Computed values

C<sub>4</sub>H<sub>12</sub>Cl<sub>4</sub>FeN (Pma2, no. 28) by r2SCAN+rVV10 -> formation energy -0.46 eV/atom